Calculated properties

crystal	space group	case	method	atomic spin population (Voronoi partitioning) [electrons]	s-projected spin magnetization within the atom's PAW sphere [electrons]	atomic p spin population ρ_p (PAW sphere) [electrons]	d-orbital spin population in the atom's PAW sphere [electrons]
Si2N2O	Cmc21	Bi on Si's site, charge 0, spin 1/2, about C1 symmetry, nucleus: Bi with 1 O at 2.10 Å and 3 N at 2.10 to 2.12 Å, part of the defect, 2.1 Å from the atom with the most spin	HSE	0.220	0.167	-0.016	0.011